| Crystal | Symmetry | Theory | Shear modulus [GPa] | Modulus of elasticity [GPa] |
|---|---|---|---|---|
| Y2CuO4 | I4/mmm | r2SCAN+U | 69 | 182 |